Computed values

Ni3LiO4 (space group C2/m), element: Ni
functional: PBEsol+U+V
mean U by linear response: 8.41 eV
mean V to the ligands by linear response: 0.92 eV
d share of the valence-band top by PBEsol+U+V: 12 %

InY4N3 (space group Cmcm)
functional: r²SCAN
energy of formation: -1.59 eV/atom

SnAg2SeS2 (space group Cmc2_1)
functional: HSE06+D3
volume: 24.6 Å³/atom

CuV2P3O12 (space group C2)
functional: r2SCAN+U
shear modulus: 52 GPa
Young's modulus: 136 GPa

InCuGeS4 (space group I-4)
functional: r2SCAN+rVV10
static permittivity: 9.4

RhSr2O4 (space group I4/mmm)
functional: r²SCAN
remark: the magnetic order is undecided
largest atomic moment: 0.60 μB
magnetisation: 0.14 T
size of the spin polarisation at Fermi level: 91 %
lead of parallel spins over the best other order: 0.0 meV per magnetic atom

MnMgF5 (space group P-1)
functional: r2SCAN+U
shear modulus: 38 GPa
Young's modulus: 95 GPa

In2GeS (space group I-42d)
functional: r2SCAN+rVV10
density: 5.06 g/cm³
energy above competing phases: 32 meV/atom
cohesive energy: 3.42 eV/atom

perovskite RuPbO3 (space group Pnma)
functional: Meep, on r2SCAN
wire-grid extinction ratio at 248 nm: 32.8 dB
wire-grid transmittance at 248 nm: 45 %

PbW2O8 (space group P2/c)
functional: HSE06
theoretical least direct gap: 3.10 eV
density: 8.16 g/cm³
energy above competing phases: 125 meV/atom

SiPN3 (space group Pmn2_1)
functional: r²SCAN
net moment: 0.00 μB/atom

GaS (space group R-3m)
functional: r²SCAN
electronic permittivity by r2SCAN: 5.82
experiment: GaS (hexagonal, P63/mmc): electronic permittivity 6.7 (in the basal plane)

CaMg2N2 (space group P-3m1)
functional: HSE06
lattice thermal conductivity along a at 300 K by the Boltzmann equation in HSE06: 16.61 W/(m K)
lattice thermal conductivity along b at 300 K by the Boltzmann equation in HSE06: 16.61 W/(m K)
lattice thermal conductivity along c at 300 K by the Boltzmann equation in HSE06: 13.30 W/(m K)
free path beyond which half of the heat is carried at 300 K by the Boltzmann equation in HSE06: 26.2 nm
mean lattice thermal conductivity with one isotope of each element at 300 K by the Boltzmann equation in HSE06: 15.95 W/(m K)
share of the heat-carrying phonons' scattering that is by four-phonon collisions at 300 K by the Boltzmann equation in HSE06: 6.4 %

CdMg2S3 (space group Cmc2_1)
functional: r2SCAN+rVV10
density: 3.06 g/cm³
energy above competing phases: 33 meV/atom
cohesive energy: 3.73 eV/atom

Cd4BaGe2 (space group Cmmm)
functional: r²SCAN
energy of formation: -0.29 eV/atom

Mo2MgLa4O12 (space group P-1)
functional: r2SCAN+U
bulk modulus: 107 GPa